First-principles data

Compound & Symmetry & Case & Theory & Formation enthalpy [eV/atom] \\
\hline
YOsGe & P4/nmm & - & r2SCAN meta-GGA & -0.56 \\
Mg3Nb4O13 & P-1 & non-spin-polarized & r2SCAN meta-GGA & -2.86 \\
Pt2Au7In3 & P4/mmm & - & r2SCAN meta-GGA & -0.21 \\
Fe9Co3Ni4 & Pm-3m & - & r2SCAN meta-GGA & -0.08 \\